Computed values

compound & space group & method & remark & ΔH$_f$ [eV atom⁻¹] \\
\hline
monoclinic Zr$_3$Ti$_2$O$_{10}$ & C2/m, no. 12 & MACE-MPA-0 (machine-learned potential) & - & -3.24 \\
Co7FeNi8 & Fmmm & DFT (PBE) & - & -0.01 \\
tetragonal Ca$_2$TiRuO$_6$ & I4/m, no. 87 & SevenNet-l3i5 (machine-learned potential) & - & -2.45 \\
ZrSi4CGe4 & Imm2 & MACE-MPA-0 (machine-learned potential) & - & 0.10 \\
In2ScN3 & Cmc21 & DFT (PBE) & doubtful: it includes the strain energy of another functional's geometry & -0.62 \\
orthorhombic Hf$_2$ZrTiO$_8$ & Pmm2, no. 25 & MACE-MPA-0 (machine-learned potential) & - & -3.47 \\
trigonal BeMgO$_2$ & P3m1, no. 156 & AM05 & - & -2.51 \\
rhombohedral Al$_2$B$_3$As$_5$ & R3m, no. 160 & PET-OMat-S (machine-learned potential) & - & 0.00 \\
tetragonal YPt$_2$InSb & P4/nmm, no. 129 & DFT (PBEsol) & - & -0.61 \\
monoclinic CdVGeO$_5$ & C2/c, no. 15 & PBE+U & - & -2.09 \\
rhombohedral Fe$_2$Co$_4$SbSi & R$\bar{3}$m, no. 166 & MACE-MPA-0 (machine-learned potential) & - & -0.15 \\
In2GaAl2P5 & R3m & DFT (PBEsol) & - & -0.37 \\
orthorhombic KAlHf$_2$O$_6$ & Amm2, no. 38 & DFT (PBEsol) & doubtful & -2.91 \\
PbSi5C6 & P31m & r2SCAN meta-GGA & - & -0.01 \\
monoclinic Zr$_2$V$_2$WRe & C2/m, no. 12 & r2SCAN meta-GGA & - & -0.26 \\
Si6C4SnGe & P1 & DFT (PBEsol) & doubtful: it relaxed to a cell whose proportions differ from the given one's by over 8% & 0.23 \\